crystal  space group  system  theory  remark  result
LiLa2FeO6  R-3  V substituting for Li, 1 in 4  HSE06  not the ground state; doubtful  calculated maximum bandgap in the neighbourhood of the Fermi energy 2.320 eV; calculated electronic gap between occupied and empty levels 2.320 eV; total spin magnetic moment of the cell 10 μB; largest local spin magnetic moment μ_spin 3.458 μB
zirconium silicide Zr2Si  I4/mmm  (100) facet, 9.7 Å film  r2SCAN+SOC  -  WF 3.58 eV
strontium iodide SrI2  Pbca  (010) facet, 22.7 Å film  r2SCAN  -  valence band maximum below the vacuum level 6.78 eV
lanthanum gold germanide LaAu3Ge  Cm  (010) facet, 6.5 Å film  PBEsol  -  surface energy per unit area 1.07 J/m^2
Ba3Sc2Cu2O5S2  I4/mmm  neutral Sc-on-Cu antisite, 28-atom cell  LDA+U  doubtful  total spin magnetic moment of the cell 0.331 μB; largest local spin magnetic moment μ_spin 0.144 μB
Ir8Ag5Rh intermetallic  Amm2  -  PBEsol  -  cell volume per atom 15.0 Å3/atom
Ca6SiGeN6  R3  -  r2SCAN  -  cell volume per atom 15.8 Å3/atom
palladium tin selenide Pd5SnSe  P4/mmm  -  r2SCAN  -  N(E) within ~0.4 eV of E_F 0.543 states/eV per atom
MnCoAl12 intermetallic  Amm2  V_Al^{×} (next to 10 Al and 1 Co), 28-atom cell  PBEsol  -  N(E) within ~0.4 eV of E_F 0.325 states/eV per atom
LaCu2Zn2 intermetallic  I4/mmm  -  r2SCAN+rVV10  -  N(E) within ~0.4 eV of E_F 0.610 states/eV per atom
nickel antimonide Ni8Sb  I4/mmm  -  r2SCAN  -  N(E) within ~0.2 eV of E_F 1.063 states/eV per atom; spin polarisation near the Fermi level -62.98 %; largest local spin magnetic moment μ_spin 0.621 μB
In5N2AsSb2  Cm  -  PET-MAD-S 1.6 (machine-learned potential)  -  lowest zone-center optical phonon frequency (negative if imaginary) 44.51 cm^-1
Al2SSe2  I41md  V_S^{×}, 30-atom cell  PBEsol  -  calculated maximum bandgap in the neighbourhood of the Fermi energy 1.204 eV; calculated electronic gap between occupied and empty levels 1.204 eV
HfZr2Ru3 intermetallic  P4/mmm  -  PBEsol  -  N(E) within ~0.4 eV of E_F 0.335 states/eV per atom
scandium manganese gallium carbide Sc2Mn2Ga2C  C2/m  (010) facet, 8.2 Å film  r2SCAN  doubtful  calculated bandgap 0.00 eV
LaAg4Al2 intermetallic  -  slab model of the (100) surface, about 10 Å thick (on the ordered crystal's own axes), with Au for the outermost Ag  HSE06  -  calculated bandgap 0.00 eV
Mg3Se2Te  Cc  P_Se (site 1 of 2), 1 in 16  mBJ  -  total spin magnetic moment of the cell 1 μB; largest local spin magnetic moment μ_spin 0.331 μB
SrAu4CuGa2  R-3m  -  PBEsol  -  lowest zone-center optical phonon frequency (negative if imaginary) 42.23 cm^-1
FeIr2Pd  R-3m  (11-20) surface, 8.1 Å film  r2SCAN  -  net magnetization 0.81 μ_B/atom
barium scandium zirconium oxide Ba2ScZrO6  Fm-3m  S_O, 1 in 18  HSE06  doubtful: it includes the strain energy of another functional's geometry  ΔE_sub 2.58 eV
Nb2Fe intermetallic  I4/mcm  -  PBEsol+DMFT  -  calculated bandgap 0.00 eV
potassium osmium bromide K2OsBr6  C2/m  (001) facet, 11.9 Å film  r2SCAN  -  valence band maximum below the vacuum level 5.28 eV
hafnium copper germanide Hf2CuGe2  C2/m  -  LDA  doubtful: it includes the strain energy of another functional's geometry  E_f -0.62 eV/atom
TaPt8 intermetallic  I4/mmm  -  PET-OMat-S (machine-learned potential)  -  lowest zone-center optical phonon frequency (negative if imaginary) 89.73 cm^-1
HfPt9Sn2 intermetallic  P4/mmm  Hf_Pt^{×} (site 2 of 4), 24-atom cell, from the pure elements  mBEEF  doubtful: it includes the strain energy of another functional's geometry  E_form -1.33 eV
Pd2CuIn4 intermetallic  R-3m  (10-11) facet, 7.3 Å film  HSE06  -  N(E) within ~0.2 eV of E_F 0.339 states/eV per atom
barium strontium tantalum oxide Ba3SrTa2O9  P-3m1  C_O (6-fold site), 11.1% C  HSE06  doubtful: differences from other cells or methods may come from unequal k-meshes, smearings or other settings  largest local spin magnetic moment μ_spin 1.247 μB
CaMgCu4Si2Se6Te2  Cm  -  r2SCAN  -  hole effective mass (harmonic mean over directions) 0.614 m_e; energy of mixing ΔE_mix (reference states: MgCu2SiSe3Te and CaCu2SiSe3Te, both in space group Cm) 13.17 meV per atom
BaGaAl intermetallic  P-6m2  (11-20) facet, 4.4 Å film  MACE-MPA-0 (machine-learned potential)  -  surface energy per unit area 0.66 J/m^2
LaRhSi2  P21/m  -  r2SCAN+SOC  -  N(E) within ~0.2 eV of E_F 0.612 states/eV per atom
Au2Pd3Sn2  C2/m  (001) surface, 19.6 Å film  HSE06  -  calculated bandgap 0.00 eV
Pt2GeBi  Pbcm  -  HSE06  doubtful: it includes the strain energy of another functional's geometry  E_f -0.44 eV/atom